crystal	space group	functional	remark	result
AgCr3V2S8	Cm, no. 8	DFT-r2SCAN	-	volume 18 Å³ per atom
Ag2PtCl6	P-31m	DFT (LDA)	-	volume 20 Å³ per atom
AgMn(SO4)2	C2/m, no. 12	r²SCAN+U	-	density 3.83 g/cm³; states at Fermi level 0.05 per eV per atom
KYBe2F8	R32, no. 155	DFT-HSE06	-	calculated least direct gap 8.91 eV; density 2.76 g/cm³; energy above competing phases 53 meV/atom
AcRhTe	P213, no. 198	r²SCAN+rVV10	-	formation energy -1.2 eV per atom
Dy2YO4I	Cmcm	DFT-PBE	4f moments left out	magnetic moment 0.0 μB per atom
Ag3P11	Cm	DFT-HSE06	-	calculated band gap 1.4 eV
LaFe5O12	P-31m, no. 162	DFT-r2SCAN	-	volume 10 Å³ per atom